Q: What does r2SCAN+U give for NaCu$_{2}$O$_{2}$ (Pnma)?
A: The gain of a spin spiral over the lowest collinear order is 1.4 meV per magnetic atom and the angle from collinear of the spiral's nearest spins that turn is 65 °.

Task: estimate the r2SCAN+U result for Sr$_{3}$LaMo$_{3}$O$_{12}$ (P$\bar{1}$).
Answer: gain of a spin spiral over the lowest collinear order 1.9 meV per magnetic atom, twist of the spin spiral 189 ° per nm, period of the spin spiral 19 Å and angle from collinear of the spiral's nearest spins that turn 73 °

Q: What does r2SCAN+U give for Fe$_{2}$TiO$_{5}$ (C2/m)?
A: The gain of a spin spiral over the lowest collinear order is 8.7 meV per magnetic atom, the twist of the spin spiral is 425 ° per nm, the period of the spin spiral is 8 Å and the angle from collinear of the spiral's nearest spins that turn is 51 °.

Q: What does r2SCAN+U give for tenorite (CuO)?
A: The gain of a spin spiral over the lowest collinear order is 0.0 meV per magnetic atom, the twist of the spin spiral is 0 ° per nm and the angle from collinear of the spiral's nearest spins that turn is 0.00 °.